DFT results

According to rev-vdW-DF2, Al(CH3)3 adsorbed on Al-terminated θ-CuAl2(001) precovered with 2.2 Me-amd per nm² (1.83 nm² cell, Me-amd: N,N'-dimethylacetamidinate) (remark: the layer has a lower arrangement that the search missed) has a shortest bond from adsorbate Al to surface Al of 2.90 Å and a longest Al-C bond length within the adsorbate of 2.02 Å.
At the rev-vdW-DF2 level, AlH(CH3)2* on acac-precovered Al3Sc(111) (mixed Al–Sc termination, 2.5 acac ligands/nm²) (2.03 nm² cell, acac: acetylacetonate) shows a shortest bond from adsorbate Al to surface Al of 2.84 Å, a shortest bond from adsorbate Al to surface Sc of 2.95 Å, a shortest bond from adsorbate H to surface Sc of 2.00 Å, a longest Al-C bond length within the adsorbate of 2.01 Å and a Al-H bond length within the adsorbate of 1.69 Å.
At the rev-vdW-DF2 level, Al(EtCp)(CH3) adsorbed on Al-terminated NiAl(100) (remark: an adsorbate's ring lies on the surface, and has nearly left its metal; some starts fell apart, so it may be short-lived) shows a shortest bond from adsorbate Al to surface Al of 2.77 Å, a shortest bond from adsorbate C to surface Al of 2.02 Å, a longest Al-C bond length within the adsorbate of 2.02 Å and a longest C-C bond length within the adsorbate of 1.57 Å.
According to rev-vdW-DF2, AlH3(N(CH3)3) adsorbed on Al/Co-terminated CoAl(110) precovered with 14.3 Al per nm² (0.91 nm² cell) has a shortest bond from adsorbate Al to surface Al of 2.60 Å, a shortest bond from adsorbate H to surface Al of 1.72 Å, a Al-N bond length within the adsorbate of 2.09 Å, a longest C-N bond length within the adsorbate of 1.49 Å and a longest Al-H bond length within the adsorbate of 1.85 Å.
At the rev-vdW-DF2 level, AlCl2F adsorbed on Al-terminated Ni2Al3(10-11) shows a shortest bond from adsorbate Al to surface Al of 2.52 Å, a shortest bond from adsorbate Cl to surface Al of 2.39 Å, a shortest bond from adsorbate F to surface Al of 1.88 Å, a longest Al-Cl bond length within the adsorbate of 2.35 Å and a Al-F bond length within the adsorbate of 1.86 Å.
According to rev-vdW-DF2, Al(N(CH3)2)3 adsorbed on Al-terminated D023-ZrAl3(110) has a shortest bond from adsorbate Al to surface Al of 2.86 Å, a shortest bond from adsorbate Al to surface Zr of 3.03 Å, a shortest bond from adsorbate N to surface Al of 2.01 Å, a longest Al-N bond length within the adsorbate of 2.05 Å and a longest C-N bond length within the adsorbate of 1.49 Å.
According to rev-vdW-DF2, AlCl2 on the Al/Cu-terminated η2-CuAl(001) surface, with a the longest and b the shortest cell axis has a shortest bond from adsorbate Al to surface Al of 2.48 Å, a shortest bond from adsorbate Al to surface Cu of 2.61 Å, a shortest bond from adsorbate Cl to surface Al of 2.50 Å and a Al-Cl bond length within the adsorbate of 2.25 Å.